3C-SiC in F-43m, Sc on Si's site, charge -1, no free-carrier scattering; HSE06 (partly with r2SCAN force constants) + T-matrix and Boltzmann transport (remark: the same calculation in r2SCAN missed its lab check on dopants that give free carriers; the defect's scattering is probably a little low; may not be converged in the phonon mesh; from a small supercell, whose images affect the defect strongly); lattice thermal conductivity at 300 K (1e17 defects/cm³) 539 W/(m K); lattice thermal conductivity at 300 K (1e18 defects/cm³) 523 W/(m K); lattice thermal conductivity at 300 K (1e19 defects/cm³) 438 W/(m K); lattice thermal conductivity at 300 K (1e20 defects/cm³) 263 W/(m K); lattice thermal conductivity at 300 K (1e21 defects/cm³) 117 W/(m K)